DFT results

r2SCAN+rVV10 run on Cl1 Cs1 La1 Te2 [P-3m1] finished: cell volume per atom = 43 Å³/atom
r²SCAN run on C2 Ni1 Y1 [Cc] finished: E_form = -0.4 eV per atom